{"compound": "β-Si₃N₄(0001) with NH₂ and NH coverages of 6.0 and 6.0 nm⁻²", "system": "etch step (*N)2(*NH)GeF + HCl(g) → (*N)2GeClF···*NH2 (HCl adding across the Ge-N back bond (to *NH); Ge in place of the reacting Si atom), 1.50 nm² surface cell", "method": "transition-state theory on RPBE//r²SCAN+rVV10", "remark": "r2SCAN+rVV10 missed its lab check on barriers; a higher saddle may lie on the way; a proton is already shared or passed in the adsorbed state", "common logarithm of the rate coefficient in s⁻¹ for crossing the barrier from the adsorbed state at 25 °C": -6.0, "common logarithm of the rate coefficient in s⁻¹ for crossing the barrier from the adsorbed state at 250 °C": 2.2, "common logarithm of the rate coefficient in s⁻¹ for crossing the barrier from the adsorbed state at 600 °C": 6.6}
{"compound": "crystalline Si₃Ge (P-4m2) with 7.5×10²⁰ cm⁻³ of Zn impurities at 6.25% Ge-site occupancy", "system": "atomically ordered alloy, neutral dopants on a regular lattice, r2SCAN cell of the dopant-free crystal, SOC off", "method": "r2SCAN", "remark": "the same calculation in HSE06 missed its lab check", "rigid-band optical effective mass of the undoped host along the c axis at the same hole density [m0]": 0.374, "optical effective mass perpendicular to the c axis of the undoped host in the rigid-band approximation at the same hole concentration [m0]": 0.373}
{"compound": "pristine copper (111) substrate", "system": "surface Cu atom (bonded to 9 Cu, and to W of the adsorbate; 0.1 Å below the adsorbate-free surface's top heavy atom) beside the adsorbed product of the step WCl4* → WCl3* + Cl* (earlier: WCl5 dissociates at its bond to Cl), θ = 1.14 nm⁻²", "method": "r²SCAN ΔSCF on r²SCAN+rVV10 geometries", "remark": "its lab check passed, but had no case like this; the product may have lower forms", "Cu 2p3/2 BE (vs. E_F, one-point calibration to experiment) [eV]": 933.06, "Cu 2p3/2 chemical shift referenced to the substrate's own Cu 2p3/2 line [eV]": 0.26, "Cu 2p3/2 XPS shift due to initial-state effects, measured from the substrate's own peak [eV]": 0.51, "Cu 2p3/2 core-level shift from the substrate line (final-state part only) [eV]": -0.25}
{"compound": "ordered Ga₀.₂₅Al₀.₇₅P", "space_group": "P4̄3m, No. 215", "system": "As substitutional on Ga (As(Ga)), ordered alloy", "method": "r2SCAN", "Bader charge on As for defect charge state q = +2 [e]": 0.29, "Bader charge on As for defect charge state q = +1 [e]": 0.35, "Bader charge on As for defect charge state q = 0 [e]": 0.38}